Computed values

F6TaTl (Fm-3m) was studied in GGA-PBEsol, where its lowest ω_opt(Γ) (< 0 if imaginary) equals 13.05 cm-1.

Ca2Cu3Zn (P63/mmc) was studied in MACE-MPA-0 (machine-learned potential), where its lowest ω_opt(Γ) (< 0 if imaginary) equals 74.16 cm-1.

Within PET-OMAD-S (machine-learned potential), SnY4Zn3 (R-3m) is found to have a lowest ω_opt(Γ) (< 0 if imaginary) of 73.73 cm-1.

CoPt5 (P-62m) was studied in MEAM (force field), where its lowest ω_opt(Γ) (< 0 if imaginary) equals 85.55 cm-1.